crystal; space group; case; theory; calculated band gap [eV]
monoclinic ordered Sn0.25Ge0.75C; #12; -; PBE0+D3(BJ)-ATM; 1.48
tetragonal Ru8CuAl7; #139; +1.5% biaxial strain parallel to (001); BLYP; 0.00